Calculated properties

Calculations on lithium zinc phosphide (LiZnP) (F4̄3m, no. 216) with derived from r2SCAN, and from the RPA on the lowest face (on RPBE's orbitals, with r2SCAN's relaxation) yield a RPA Griffith toughness of 0.448 MPa √m.
With derived from r2SCAN, and from the RPA on the lowest face (on RPBE's orbitals, with r2SCAN's relaxation), we obtain for antifluorite sodium monoxide a RPA Griffith toughness of 0.263 MPa √m.